Calculated properties

With r2SCAN+rVV10, we obtain for Si-doped wurtzite Al0.75Sc0.25N with Si on 6.25% of cation sites and charge-compensating vacancies on 2.08% of cation sites ((0001) film, 0% epitaxial strain, one Al32Sc12Si3N48 SQS supercell, single-domain state) (remark: this method missed its lab check) a d33,eff of a clamped film along the film normal of 9.25 pm/V.

With r2SCAN+rVV10, we obtain for gallium-doped wurtzite Al0.67Sc0.33N (8.33% of cation sites) ((0001) film, +2% epitaxial strain, one Al28Sc16Ga4N48 SQS supercell, single-domain state) (remark: this method missed its lab check) a d33,eff of a clamped film along the film normal of 19.33 pm/V.

With DFT (LDA), we obtain for Hf0.5Zr0.5O2:Gd (Pca2₁, 12.5% cation-site substitution, 3.12% of O sites vacant for charge balance) (one Hf14Zr14Gd4O62 quasi-random supercell as a single-domain (001) film, equibiaxial strain of -2%, Voigt axes set with 1 on the long axis and 3 on the polarization vector counted from the fluorite structure) (remark: not checked against measurements) a d33,eff of a clamped film along the film normal of -1.02 pm/V.

With DFT (LDA), we obtain for lanthanum-doped wurtzite AlN (8.33% of cation sites) ((0001) film, +2% epitaxial strain, one Al44La4N48 SQS supercell, single-domain state) (remark: the same calculation in r2SCAN+rVV10 missed its lab check) a d33,eff of a clamped film along the film normal of 7.67 pm/V.